Computed values

[LAK] tetragonal Mg3ZrIr4 (P4/mmm): calculated band gap Eg = 0.0 eV